{"formula": "zinc blende Ge0.5Si0.5", "case": "substitutional rhodium on the germanium site (Rh_Ge), ordered cell, neutral defect with 1 unpaired spin, defect density 1e20 cm⁻³", "xc": "PBEsol (partly with r2SCAN force constants) + T-matrix and Boltzmann transport", "remark": "the same calculation in r2SCAN missed its lab check; leaves out scattering by the defect's spin or reorientation; rough, as its electronic state depends on the k-points; the real, disordered material conducts heat much less well", "average defect scattering rate of 0.5 THz phonons from the force-constant difference alone [ns⁻¹]": 0.23, "average defect scattering rate of 1 THz phonons from the force-constant difference alone [ns⁻¹]": 7.1, "average defect scattering rate of 1.5 THz phonons from the force-constant difference alone [ns⁻¹]": 230, "average defect scattering rate of 2 THz phonons from the force-constant difference alone [ns⁻¹]": 74, "average defect scattering rate of 3 THz phonons from the force-constant difference alone [ns⁻¹]": 71, "average defect scattering rate of 4 THz phonons from the force-constant difference alone [ns⁻¹]": 67}
{"formula": "V_OH defect (one H inside an O vacancy) in a-In-Ga-Mg-O with In:Ga:Mg = 1:1:1", "case": "per-site values, averaged", "xc": "HISS", "remark": "a learned potential made the glass; not checked against measurements", "H incorporation energy per atom in the vacancy, referenced to H2 gas, charge 0 when empty and +1 when filled, Fermi level at the CBM (negative is favorable) [eV]": 0.37, "H incorporation energy per atom in the vacancy, referenced to H2 gas, charge +2 when empty and +1 when filled, Fermi level at the CBM (negative is favorable) [eV]": -1.40}
{"formula": "α-cristobalite SiO2(101) surface with 4.9 single silanol groups per nm²", "case": "band of the Si-O stretch of O bonded to Si and Y (the lower in wavenumber of 2 such; one mode per cell) at the reacting site before the step Y-O-H* + HfCl4 → Y-O-HfCl3* + HCl (earlier: YCp3 binds at O-H and loses Cp as CpH, then H2O replaces the grafted group's Cp with OH, releasing CpH (twice)), cell area 1.6 nm²", "xc": "PBEsol", "remark": "one OH had gained or lost an atom beforehand, which the equation doesn't show", "mean length of the bonds involved in the stretch [Å]": 1.598}
{"formula": "gaseous Si2", "case": "name: disilicon", "xc": "binary-encounter-Bethe (BEB) theory on G0W0 levels//ωB97X-D3(BJ)", "remark": "not checked against measurements", "energy of the electron-impact ionisation cross-section maximum [eV]": 44}
{"formula": "wurtzite GaN", "sg": "P63mc", "case": "Ge on Ga's site next to interstitial N, net spin 1 μB at charge +1 and 0 μB at charge 0", "xc": "DD-r2SCAN", "remark": "such values missed their lab check", "ΔE_rel at q = +1, initial geometry q = 0 [eV]": 0.86, "Huang–Rhys factor in charge state +1, starting from the geometry of charge state 0": 21, "energy of the effective phonon mode at charge +1, 1D configuration coordinate for the +1/0 transition [meV]": 37, "ΔE_rel at q = 0, initial geometry q = +1 [eV]": 0.74, "Huang–Rhys factor in charge state 0, starting from the geometry of charge state +1": 19, "energy of the effective phonon mode at charge 0, 1D configuration coordinate for the +1/0 transition [meV]": 35}
{"formula": "the aqueous cleavage of the Si-O bond of SiF3-OPO(OH)2 (a cluster model of phosphosilicate glass) by H3PO4", "case": "3 further explicit waters, etchant at 1 mol/L, associative path", "xc": "ωB97M-V/SMD//B3LYP-D4", "remark": "this method missed its lab check", "gas-phase electronic energy component of the Gibbs free energy of activation at 25 °C [kJ/mol]": -39.5, "implicit-solvent correction to the activation free energy at 25 °C [kJ/mol]": 91.1, "ZPE contribution to ΔG‡ at 25 °C [kJ/mol]": -3.9, "thermal enthalpy contribution to the Gibbs free energy of activation at 25 °C [kJ/mol]": -0.8, "-TΔS term in the Gibbs free energy barrier at 25 °C [kJ/mol]": -0.4}
{"formula": "monolayer of MoS2, then modified (S replaced by F: 8.6 per nm²)", "case": "recoil ejection of MoF from the surface, kick along the outward normal to the group MoF as a whole with ligands that it shared with its neighbours, which has 3 Mo-S, 2 Mo-F and 2 F-Mo bonds to the surface and whose Mo lies 1.90 Å below the highest atom, 1.40 nm² cell at 0 K, one trajectory after a recoil of 10.65 eV", "xc": "r2SCAN molecular dynamics", "potential energy change at 14.28 fs [eV]": 2.94, "potential energy change at 31.21 fs [eV]": 4.75, "potential energy change at 50.66 fs [eV]": 5.73, "potential energy change at 69.76 fs [eV]": 6.03, "potential energy change at 89.37 fs [eV]": 5.99, "potential energy change at 112.15 fs [eV]": 6.41}
{"formula": "AlN(10-10) with every top-layer Al capped by one F and every top-layer N capped by one H", "case": "recoil ejection of Al from the surface, PKA: Al with 4 Al–N bonds to the surface, depth from topmost atom: 2.45 Å, E_PKA = 23.61 eV, direction: outward normal, cell: 0.93 nm², temperature: 0 K, one trajectory", "xc": "r2SCAN molecular dynamics", "potential energy change at 91.17 fs [eV]": 16.38}
{"formula": "HfO2", "sg": "Pca21", "case": "Sr on Hf's site next to Ti on Hf's site, in its lowest form at each charge", "xc": "r2SCAN", "remark": "the pair may not be bound; the supercell may bias an open shell's anisotropy; not checked against measurements", "biaxial strain coefficient of the formation energy ((001) plane, tensile strain positive) in charge state -4, Fermi energy at the valence-band maximum [meV/%]": -314, "∂E_form/∂ε for [100] uniaxial loading with free lateral relaxation, tensile strain positive, charge -4, Fermi energy at the VBM [meV/%]": -20}
{"formula": "α-Ge", "case": "magnesium substitutional (Mg_Ge), at the measured lattice, charge -1, spin 1/2, about Cs symmetry, nucleus: Ge with 4 Ge at 2.44 to 2.46 Å, 6.32 Å from the atom with the most spin, mean of 2 alike", "xc": "HSE06", "remark": "not fully relaxed; probably depends on the cell's size; sensitive to the k-mesh; the isotropic part lacks core polarization", "smallest-magnitude principal value of the ⁷³Ge hyperfine tensor [MHz]": 0.45, "⁷³Ge A-tensor principal component (second largest in magnitude) [MHz]": 0.54, "principal component of A(⁷³Ge) with the largest absolute value [MHz]": -4.03}
{"formula": "the gas-phase protolysis MoHCp(CO)3 + CH3OH → MoH(CH3O)(CO)3 + CpH", "xc": "transition-state theory with Eckart tunneling on PBE0-D3(BJ)//ωB97X-D3(BJ) (ωB97X-V for some structures)", "remark": "the same calculation in ωB97M-V missed its lab check on rates", "log10 of the bimolecular rate constant in cm³/(molecule·s) at 100 °C (high-pressure limit)": -33.5, "log10 of the bimolecular rate constant in cm³/(molecule·s) at 200 °C (high-pressure limit)": -29.4, "log10 of the bimolecular rate constant in cm³/(molecule·s) at 300 °C (high-pressure limit)": -26.7, "log10 of the bimolecular rate constant in cm³/(molecule·s) at 400 °C (high-pressure limit)": -24.8}
{"formula": "C in-diffusion at the Ru/Si-terminated CsCl-type RuSi(110) surface", "case": "1.4 × 10¹⁴ C atoms/cm², migration from the most favorable site no deeper than 2.15 Å to the most favorable one 2.15–4.3 Å deep", "xc": "r2SCAN+rVV10 on rescaled rev-vdW-DF2 geometries", "remark": "not checked against measurements; not the effective barrier, as the route passes a lower minimum that would trap the atom", "saddle-point energy relative to the initial site, ZPE not included [eV]": 2.23}